Computed values

The point defect Ru_Ge[0] in cubic RuGe in #221 (32-atom supercell) was studied in HSE06 (remark: doubtful), where its net spin magnetisation per cell equals 0.247 μB and its highest spin moment of any atom equals 0.071 μB. Within RPBE+U, the point defect V_Fe[0] in FeNbSb half-Heusler (24-atom supercell) (remark: doubtful: the moment doesn't fit the electron count, so bands are partly filled on this k-mesh) is found to have a net spin magnetisation per cell of 4.481 μB and a highest spin moment of any atom of 1.992 μB. Within PBE, the point defect Br_i[0] in vacancy-ordered double perovskite PtRb2Br6 in #225 (36-atom supercell) (remark: doubtful: the moment doesn't fit the electron count, so bands are partly filled on this k-mesh) is found to have a net spin magnetisation per cell of 0.832 μB and a highest spin moment of any atom of 0.169 μB. A neutral Zn vacancy in Zn2SSe in P-4m2 (under -0.8% of biaxial strain in the (001) plane, 32-atom cell) was studied in PBEsol+D3(BJ) (remark: doubtful: the moment doesn't fit the electron count, so bands are partly filled on this k-mesh), where its net spin magnetisation per cell equals 0.763 μB and its highest spin moment of any atom equals 0.090 μB. Within PBEsol, the point defect Sn_Sc in rhombohedral GaScO3 in #161 (with 25% tin) (remark: doubtful) is found to have a net spin magnetisation per cell of 0.440 μB and a highest spin moment of any atom of 0.068 μB. The point defect Al_Ge in trigonal GeSi5 in #164 (sublattice concentration 1/8) was studied in PBE (remark: doubtful), where its net spin magnetisation per cell equals 0.333 μB and its highest spin moment of any atom equals 0.022 μB. The point defect P_C (next to 2 Mn and 4 Nb) in orthorhombic MnNbC in #30 (sublattice concentration 1/8) was studied in HSE06, where its net spin magnetisation per cell equals 21.7 μB and its highest spin moment of any atom equals 3.242 μB. A neutral O vacancy (site 2 of 3) in CrO3 in Ama2 (32-atom cell) was studied in LDA, where its net spin magnetisation per cell equals 2 μB and its highest spin moment of any atom equals 1.040 μB. A neutral Zn vacancy in MgZnO2 in R-3m (52-atom cell) was studied in PBEsol (remark: doubtful: the moment doesn't fit the electron count, so bands are partly filled on this k-mesh), where its net spin magnetisation per cell equals 1.287 μB and its highest spin moment of any atom equals 0.071 μB. Within RPBE, the point defect V_Zn[0] in sphalerite (ZnS) (32-atom supercell) (remark: doubtful: the moment doesn't fit the electron count, so bands are partly filled on this k-mesh) is found to have a net spin magnetisation per cell of 0.881 μB and a highest spin moment of any atom of 0.078 μB. Within PBE, the point defect V_Al[0] (site 1 of 3) in rhombohedral Al3CrO6 in #146 (40-atom supercell) is found to have a net spin magnetisation per cell of 9 μB and a highest spin moment of any atom of 2.244 μB. The point defect Sb_Sn in trigonal SnSi3 in #156 (sublattice concentration 1/9) was studied in PBE0 (remark: doubtful), where its net spin magnetisation per cell equals 1 μB. Within r2SCAN, the point defect Se_Pb[0] (next to 5 S and 1 Se) in triclinic Pb3S2Se in #2 (36-atom supercell) (remark: doubtful: the moment doesn't fit the electron count, so bands are partly filled on this k-mesh) is found to have a net spin magnetisation per cell of 1 μB and a highest spin moment of any atom of 0.261 μB. The point defect C_N (site 3 of 3) in rhombohedral Sc4YN5 in #166 (with 6.67% carbon) was studied in revTPSS (remark: doubtful), where its net spin magnetisation per cell equals 0.049 μB and its highest spin moment of any atom equals 0.011 μB. Within r2SCAN, a neutral Li-on-Si antisite in Li2SiO3 in Cmc21 (36-atom cell) is found to have a net spin magnetisation per cell of 3 μB and a highest spin moment of any atom of 1.070 μB. The point defect V_Ge[0] in a sheet of GeSb2Te4 (28-atom supercell) was studied in PBEsol (remark: doubtful), where its net spin magnetisation per cell equals 0.198 μB and its highest spin moment of any atom equals 0.024 μB.